Computed values

CuRhTi [C2/c, No. 15], +3% (010) biaxial strain
functional: PBEsol
density of states within about 0.2 eV of the Fermi level: 0.529 states/eV per atom
energy relative to the unstrained cell: 25.34 meV/atom
mean in-plane stress, positive in tension: 9.476 GPa

NaMgLaAg [F-43m], on the lattice of CaMgLaAg
functional: r2SCAN+rVV10
density of states within about 0.2 eV of the Fermi level: 0.942 states/eV per atom
mean Fermi velocity: 3.467 10⁵ m/s

elemental gallium [Cmcm, No. 63]
functional: r2SCAN
density of states within about 0.2 eV of the Fermi level: 0.327 states/eV per atom
mean Fermi velocity: 14.55 10⁵ m/s

CuNi3Si2 [P6/mmm, No. 191]
functional: rSCAN
density of states within about 0.2 eV of the Fermi level: 0.458 states/eV per atom

AgLaMg4 [P4/mmm, No. 123], lattice fixed to that of Mg4ScAg
functional: r2SCAN
density of states within about 0.2 eV of the Fermi level: 0.511 states/eV per atom

CdPt2Sc [I-4m2, No. 119]
functional: r2SCAN+D3(BJ)-ATM+SOC
density of states within about 0.2 eV of the Fermi level: 0.336 states/eV per atom
mean Fermi velocity: 5.657 10⁵ m/s

Pb2Ge3 [Imma]
functional: PBEsol
density of states within about 0.2 eV of the Fermi level: 0.209 states/eV per atom
shear modulus (Hill average): 18.76 GPa
Young's modulus (Hill average): 49.39 GPa
Poisson's ratio (Hill average): 0.316
longitudinal speed of sound in a polycrystal: 3.144 km/s
transverse speed of sound in a polycrystal: 1.630 km/s

ZnInPt2 [Pmmm, No. 47]
functional: LDA
density of states within about 0.2 eV of the Fermi level: 0.243 states/eV per atom